First-principles data

CrSiS3 in No. 64 by GGA-PBE → magnetization M 0.0 Bohr magnetons per atom
ScZr2V2F15 in No. 161 by r2SCAN+U → density ρ 3.13 g/cm^3